Simulation summary

According to DFT-HSE06, Sr6SnPbNF in F-43m, No. 216 has an average electron effective mass of 0.07 m_e. At the vdW-DF-cx level, TiV3C2P2 in P3m1, No. 156 shows a mean density of states in a window of roughly ±0.2 eV centred on EF of 0.364 states/eV per atom. According to DFT-HSE06, RuPt4 in I4/m, No. 87 has a bulk modulus B of 295 GPa. According to DFT-HSE06, ordered Cs0.75Rb0.25MgBi in I4mm, No. 107 has a calculated energy band gap of 0.96 eV.